Simulation summary

At the rigid-ion Morse (force field) level, karrooite (MgTi₂O₅) in Cmcm (+2% isotropic strain within the (001) plane) shows a strain energy of 9.519 meV per atom and an average in-plane stress (tensile positive) of 6.327 GPa.
At the rigid-ion Morse (force field) level, Li8 O6 Ti1 in P6₃cm shows an incompressibility of 103 GPa.
According to r²SCAN, Co5 Fe4 Ni1 in P4/mmm (under uniaxial strain of -1.5% in the [100] direction) has a calculated Eg of 0.00 eV.
According to SevenNet-0 (machine-learned potential), Al1 Cs4 P4 V1 in I222 has an E_form of -0.51 eV atom⁻¹.
According to MACE-MPA-0 (machine-learned potential), a nanosheet of In2 Te3 (remark: without LO-TO splitting) has a highest optical phonon frequency at Γ of 128 1/cm.
At the rev-vdW-DF2 level, Pt3 Se4 Te2 in P3m1 (+2% isotropic strain within the (0001) plane) shows a strain perpendicular to the (0001) plane of -2.794 %.
At the PBEsol level, O5 Sb1 Ta1 in Pm (under uniaxial strain of +2.4% in the [010] direction) shows a cell volume per atom of 14.4 Å³/atom.
At the r²SCAN level, ordered Ge₀.₂Sn₀.₈S₀.₄Te₀.₆ in I4mm (external pressure of 1 GPa) shows a unit-cell parameter a of 4.301 Å, a c of 30.51 Å, a mass density of 5.852 g/cm³ and an avg. NN distance rNN of 2.803 Å.
According to PET-OMat-S (machine-learned potential), Ba1 Fe2 O6 Ti1 in R3 has an incompressibility of 136 GPa.
According to PBE, Cd1 In2 Se4 in C2 has a total-energy difference E − E(ordered I4̄2m) of -2.860 meV per atom.
According to PBE+D3(BJ), In2Sb2SeTe5 in Cm (remark: doubtful) has an electronic density of states near the Fermi level (within about 0.2 eV) of 0.195 states/eV per atom.
At the SCAN level, Se in P3₁21 shows a calculated Eg of 0.65 eV. When it is measured, the band gap is 1.8 eV (grey (trigonal)).